First-principles data

r²SCAN predicts that Sc2MgO in R3m, No. 160 has an atomic volume of 17 Å³ per atom.
r²SCAN+U+rVV10 gives RbAgFeCl5 in C2/c, No. 15 an atomic volume of 28 Å³ per atom.
r²SCAN gives LaAuAl4Si2 in R-3m, No. 166 an atomic volume of 20 Å³ per atom.
r²SCAN gives Zr2Sn in P4/nmm an atomic volume of 23 Å³ per atom.
r²SCAN predicts that UNiAs2 in P4/nmm, No. 129 has an atomic volume of 18 Å³ per atom.
r²SCAN+rVV10 gives Ba2RhIn in Cm, No. 8 an atomic volume of 39 Å³ per atom.
r²SCAN predicts that Co13Ga9 in C2/m, No. 12 has an atomic volume of 12 Å³ per atom.
r²SCAN gives LaPt2SnSb in P4/nmm, No. 129 an atomic volume of 23 Å³ per atom.
r²SCAN+rVV10 gives WMo2Se2S4 in P-6m2, No. 187 an atomic volume of 19 Å³ per atom.
r²SCAN+rVV10 gives TaTe3 in Cmcm, No. 63 an atomic volume of 27 Å³ per atom.
r²SCAN predicts that Li4TaO5 in I4/m has an atomic volume of 9 Å³ per atom.
r²SCAN predicts that Pd6BiSe2 in I4mm, No. 107 has an atomic volume of 19 Å³ per atom.
r²SCAN predicts that Mg3Cu2Ga9 in Immm has an atomic volume of 17 Å³ per atom.
r²SCAN gives ZnPtRh2O6 in Cmmm, No. 65 an atomic volume of 11 Å³ per atom.
r²SCAN predicts that La3Rh7As4 in C2/m, No. 12 has an atomic volume of 18 Å³ per atom.
r²SCAN gives La2MnPt3Sb4 in P-4m2, No. 115 an atomic volume of 23 Å³ per atom.